We ran r2SCAN shifted to the HSE06 gap on Ag2CuPS4 (space group I-4, no. 82) and found that its calculated onset above band gap is 0.21 eV, its onset of direct absorption at 10 per μm is 3.15 eV, its direct absorption at 589 nm is 0.00 per μm and its efficiency of an ideal solar cell 0.5 μm thick by direct absorption is 10.5 %.

When BaZn11Al (space group C2/m) is calculated with r2SCAN, the absorption of a small sphere in water (400 to 700 nm) is 7.3 μm²/μm³ and the absorption of a small sphere in water (700 to 1350 nm) is 2.4 μm²/μm³.